DFT results

Formula; Space group; Functional; Remark; Enthalpy of formation [eV per atom]
TaNb2As5; Cmc21, orthorhombic; r²SCAN; -; -0.26
AgPtSb; F-43m, cubic; rSCAN; -; -0.18
Ca2Mg3InZn4; C222, orthorhombic; r²SCAN; -; -0.23
Ca2AuCu; Fm-3m, cubic; SCAN; -; -0.50
B19 VPt; Pmma; optB88-vdW; -; -0.56
MgLa2; I4/mmm, tetragonal; WC; doubtful: it includes the strain energy of another functional's geometry; -0.03
Nb2Pd2LiAg; Amm2, orthorhombic; LDA; -; -0.01
WTiSi2; Imm2; rMS-RPBEl; -; -0.28
MgPb2SnSeS3; Pm, monoclinic; GGA-PBEsol; -; -0.71
TiRuAl2; Fm-3m, cubic; N12; -; -0.46
B5N3Sb2; Imm2, orthorhombic; r²SCAN; -; -0.01
Li2BaSnO4; I-42m, tetragonal; HSE06; -; -2.06
ScIn3GaN5; R3m; r²SCAN; -; -0.50
Mo2ZrN; Cmmm, orthorhombic; HSE06; -; -0.41
Rb3Li2I5; Immm, orthorhombic; GGA-PBEsol; -; -1.53
CoIrNi4Cu2; I4/mmm, tetragonal; GGA-PBEsol; -; 0.02
Lu2IClBr4; P1, triclinic; r²SCAN+D3(BJ); -; -2.26
La2Ag6AlGa3; P-6m2, hexagonal; vdW-DF3-opt1; -; -0.28
LaAg4Ga2; I4/mmm, tetragonal; PET-OMat-S (machine-learned potential); -; -0.21
CdY3C; Pm-3m, cubic; HSE06; doubtful: it includes the strain energy of another functional's geometry; -0.44
Cs4Mg2SnSi; Amm2, orthorhombic; LDA; doubtful: it includes the strain energy of another functional's geometry; -0.09
VAl; P21/m, monoclinic; SevenNet-0 (machine-learned potential); -; -0.20
ScGaAl2N4; Cm, monoclinic; GGA-PBEsol; -; -1.27
Nb6AlSn; Pm-3, cubic; PET-MAD-S 1.6 (machine-learned potential); -; -0.22